Calculated properties

a-InZnO (In:Zn = 1:5), O atom (neighbours Zn at 1.96 Å (which has 4 O), Zn at 1.98 Å (5 O), In at 2.13 Å (5 O), Zn at 2.23 Å (4 O)), defect-free, melt-quenched sample 2, broadened by 1 eV, energy scale aligned to the experimental peak of ZnO by LAK with a full core hole on r²SCAN geometries (remark: not checked against measurements; a learned potential made the glass) => maximum cross-section σ<sub>max</sub> of the 1st of 3 O K-edge absorption peaks 0.92 Mb, peak absorption cross section at the oxygen K edge (2nd peak out of 3) 0.86 Mb, σ<sub>peak</sub> (O K-edge XAS, peak 3 of 3) 0.50 Mb